As measured, CrF2 (P21/c) has an ordered moment of 3.96 μB (distorted rutile, for Cr).
Q: What does SCAN give for chromous fluoride (P2$_{1}$/c)?
A: The largest spin moment on one atom is 3.752 μB.

Q: What does RPBE give for ordered Ge$_{0.25}$Si$_{0.75}$ (P3m1)?
A: The calculated widest gap near the Fermi level is 0.513 eV and the calculated gap between filled and empty levels is 0.513 eV.

Task: estimate the GGA-PBE result for the (110) face of B2 rhodium aluminide (Pm$\bar{3}$m) (8.5 Å film).
Answer: density of states within about 0.2 eV of the Fermi level 0.422 states/eV per atom

Q: What does r2SCAN+D3(BJ) give for a nanosheet of B$_{4}$N$_{3}$P (R$\bar{3}$m) (3 layers) (remark: doubtful)?
A: The electron affinity is 2.82 eV.

Task: estimate the revPBE result for the (010) face of HfO$_{8}$TiW$_{2}$ (Cmmm) (10.3 Å film).
Answer: work function 4.50 eV

Q: What does EAM (force field) give for the (11$\bar{2}$0) face of MoW$_{6}$ (R$\bar{3}$) (17.9 Å film)?
A: The surface energy is 3.00 J/m².

Task: estimate the GGA-PBE result for a thin (100)-oriented layer of silicon(IV) oxide (about 13 Å thick, with Se for the outermost O).
Answer: mean distance to the nearest neighbour 1.845 Å, height between the outermost atoms 13.96 Å and distance from a replaced site to the nearest atom of the rest of the film 2.387 Å

Task: estimate the PET-OMAD-S (machine-learned potential) result for the (100) face of α-PtTi (9.1 Å film) (remark: doubtful: the cells may differ in a second way, such as a distortion that only some of them made, so their differences needn't come from the stated change).
Answer: surface energy 2.11 J/m²

Task: estimate the rev-vdW-DF2 result for a sheet of BiSbTa2Se8.
Answer: formation energy -0.30 eV per atom

Q: What does GGA-PBE give for GeLi$_{4}$O$_{2}$S$_{2}$ (Cmcm)?
A: The volume is 14.3 Å³ per atom.

Task: estimate the GGA-PBE result for Bi incorporated on the Mg sublattice (BiMg) in La$_{4}$MgOS$_{6}$ (P6$_{3}$mc) (1 in 4).
Answer: calculated widest gap near the Fermi level 1.805 eV and calculated gap between filled and empty levels 0.000 eV

Task: estimate the GGA-PBEsol result for the (0001) face of Sn$_{2}$W (P6$_{2}$22) (10.0 Å film).
Answer: surface energy 1.15 J/m²

Q: What does GGA-PBEsol give for FeMoP (Pnma)?
A: The density of states within about 0.4 eV of the Fermi level is 0.806 states/eV per atom.

Q: What does LAK give for AlAs$_{4}$GaIn$_{6}$Sb$_{4}$ (Pm) (remark: doubtful: it includes the strain energy of another functional's geometry)?
A: The energy of mixing from In3GaAs2Sb2 and In3AlAs2Sb2 in the R3m structure is 0.312 meV/atom.

Task: estimate the PBE+rVV10L result for As$_{2}$BeGe (R3m) (remark: doubtful: it includes the strain energy of another functional's geometry).
Answer: formation energy -0.11 eV per atom

Q: What does GGA-PBE give for the (100) face of ordered Cd$_{0.2}$Hg$_{0.8}$S (I$\bar{4}$m2) (4.2 Å film)?
A: The mean distance to the nearest neighbour is 2.495 Å, the distance between the film's outermost nuclei is 2.547 Å and the shortest distance between two atoms is 2.487 Å.

Q: What does vdW-DF-cx give for a nanosheet of Nb$_{2}$Se$_{6}$Ta (C2/m) (2 layers)?
A: The work function is 5.28 eV.

Q: What does GGA-PBEsol give for Ba$_{5}$CdO$_{6}$ (Pmmm)?
A: The mean electron effective mass is 0.44 electron masses.

Task: estimate the LDA result for P substituting for C (site 2 of 2) in W2C (P-31m) (1 in 9).
Answer: density of states within about 0.4 eV of the Fermi level 0.590 states/eV per atom

Q: What does GGA-PBEsol give for a neutral N vacancy (site 1 of 3) in HfZr3CN3 (R3m) (32-atom cell)?
A: The density of states within about 0.4 eV of the Fermi level is 0.273 states/eV per atom.

In the lab, NaCl (Fm-3m) shows a surface energy of 0.3 J/m² (in air, splitting).
Task: estimate the MACE-MPA-0 (machine-learned potential) result for the (110) face of common salt (15.8 Å film).
Answer: surface energy 0.36 J/m²

Task: estimate the GGA-PBEsol result for a neutral Li self-interstitial ($\mathrm{Li_{i}}$) in lithium bromide (P6$_{3}$/mmc) (48-atom cell) (remark: doubtful).
Answer: net spin moment of the cell 0.189 μB and largest spin moment on one atom 0.002 μB

Task: estimate the PBE+D3(BJ) result for PS$_{3}$Ti (R$\bar{3}$).
Answer: density of states at the Fermi level 0.574 states/eV per atom

Task: estimate the PET-MAD-S 1.6 (machine-learned potential) result for GaAl2H9 (P-3m1).
Answer: formation energy 0.09 eV per atom

Q: What does r²SCAN give for beta-gold monoselenide?
A: The density of states within about 0.2 eV of the Fermi level is 0.135 states/eV per atom.

Q: What does GGA-PBEsol give for a neutral Sn interstitial in Sc2Au2SnGe (P-4m2) (24-atom cell, from the pure elements)?
A: The formation energy is 1.92 eV.

Task: estimate the PBE+D3 result for the (11$\bar{2}$0) face of As$_{2}$GaIn$_{4}$P$_{3}$ (R3m) (6.2 Å film).
Answer: calculated smallest direct gap 0.729 eV

Task: estimate the GGA-PBEsol result for Zn incorporated on the Ga sublattice (ZnGa) in GaSb$_{2}$Sc (R$\bar{3}$m) (14.3% Zn).
Answer: density of states within about 0.4 eV of the Fermi level 0.654 states/eV per atom

Task: estimate the PBE+D3 result for the (010) face of Ga$_{2}$Li$_{2}$SSe$_{3}$ (Cm) (5.9 Å film) (remark: doubtful: it includes the strain energy of another functional's geometry).
Answer: surface energy 0.43 J/m²

Q: What does SevenNet-l3i5 (machine-learned potential) give for a neutral N vacancy defect (VN) (site 2 of 4) in HfN$_{3}$Ti$_{2}$ (P2/m) (24-atom cell, from the pure elements)?
A: The formation energy is 3.50 eV.

Task: estimate the GGA-PBEsol result for a thin (110)-oriented layer of aluminium arsenide (about 14 Å thick, with P for the outermost As).
Answer: electron affinity 4.68 eV

Task: estimate the GGA-PBEsol result for a neutral Li interstitial ($\mathrm{Li_{i}}$) in ordered ZnSe$_{0.5}$S$_{0.5}$ (P$\bar{4}$m2) (under +2% of biaxial strain in the (001) plane, 32-atom cell).
Answer: largest shift of a host atom 0.178 Å